formula; space group; theory; result
Mg2GeO2Se2; Cm; PBEsol; "shortest distance from Mg to its first shell of neighbours 1.915 Å; longest distance from Mg to its first shell of neighbours 2.147 Å"
MgCdW2O8; P2; r²SCAN; shortest distance from Mg to its first shell of neighbours 2.098 Å
MgCd2HgTe4; Pm; LDA; "shortest distance from Mg to its first shell of neighbours 2.759 Å; longest distance from Mg to its first shell of neighbours 2.768 Å"
MgZn3O4; Cm; PBEsol; "shortest distance from Mg to its first shell of neighbours 1.960 Å; longest distance from Mg to its first shell of neighbours 1.977 Å"